## indium gallium oxide (amorphous, 1 In per 5 Ga), O atom (bonded to 1 In and 2 Ga; 3.31 Å from the defect) at an O vacancy (charge 0; the missing O was bonded to 3 Ga; nearest metals Ga at 1.5 Å, Ga at 1.7 Å, Ga at 1.9 Å, Ga at 3.6 Å and Ga at 3.6 Å)
r2SCAN results
remark: such values missed their lab check; a learned potential made the glass
quadrupole coupling C_Q of ¹⁷O: 5.88 MHz
field-gradient asymmetry η: 0.05

## indium zinc oxide (amorphous, 2 In per 1 Zn), O atom (bonded to 2 In and 2 Zn; 3.59 Å from the defect) at an O vacancy (charge +2; the missing O was bonded to 3 In and 1 Zn; nearest metals In at 2.3 Å, In at 2.5 Å, In at 2.6 Å, In at 2.8 Å and Zn at 2.9 Å)
HSE06 on r²SCAN geometries results
remark: such values missed their lab check; a learned potential made the glass; includes a lasting rearrangement of the glass
quadrupole coupling C_Q of ¹⁷O: -2.94 MHz

## gallium zinc oxide (amorphous, 5 Ga per 1 Zn), O atom (bonded to 3 Ga; 3.03 Å from the defect) at an O vacancy (charge 0; the missing O was bonded to 3 Ga; nearest metals Ga at 1.5 Å, Ga at 1.8 Å, Ga at 2.4 Å, Zn at 3.2 Å and Ga at 3.5 Å)
r2SCAN results
remark: such values missed their lab check; a learned potential made the glass
quadrupole coupling C_Q of ¹⁷O: 5.86 MHz
field-gradient asymmetry η: 0.05

## amorphous indium gallium zinc oxide with an atomic ratio of In:Ga:Zn = 1:4:1, O atom (bonded to 2 Ga and 1 Zn; 2.56 Å from the defect) at interstitial H (charge +1; as a hydroxyl; nearest metals Ga at 2.2 Å, Zn at 2.4 Å, Ga at 2.7 Å, In at 2.8 Å and In at 2.9 Å)
r2SCAN results
remark: such values missed their lab check; a learned potential made the glass
quadrupole coupling C_Q of ¹⁷O: 3.69 MHz
field-gradient asymmetry η: 0.41

## amorphous indium gallium zinc oxide with an atomic ratio of In:Ga:Zn = 3:2:1, O atom (bonded to 3 In and 1 Ga; 3.80 Å from the defect) at an O vacancy (charge 0; the missing O was bonded to 3 In; nearest metals In at 1.9 Å, In at 1.9 Å, In at 2.5 Å, In at 3.0 Å and Ga at 3.4 Å)
HSE06 on r²SCAN geometries results
remark: such values missed their lab check; a learned potential made the glass
quadrupole coupling C_Q of ¹⁷O: -2.00 MHz